Computed values

compound & space group & case & functional & result \\
\hline
LaPd2In & P63/mmc & r2SCAN structure & r²SCAN + spin-orbit coupling & (ρ₀λ)_a, constant mean free path 12.0 ×10⁻¹⁶ Ω m²; ρ₀λ product along c (constant mean free path approximation) 24.6 ×10⁻¹⁶ Ω m²; resistivity-mean free path product ρλ in the constant-λ approximation (from the orientationally averaged conductivity) 14.5 ×10⁻¹⁶ Ω m² \\
orthorhombic SrZn$_{2}$ & Imma & r2SCAN structure, axes a < c < b & PBEsol & (ρ₀λ)_a, constant mean free path 19.2 ×10⁻¹⁶ Ω m²; ρλ along the b axis at constant λ 19.4 ×10⁻¹⁶ Ω m²; ρ₀λ product along c (constant mean free path approximation) 18.7 ×10⁻¹⁶ Ω m²; resistivity-mean free path product ρλ in the constant-λ approximation (from the orientationally averaged conductivity) 19.1 ×10⁻¹⁶ Ω m² \\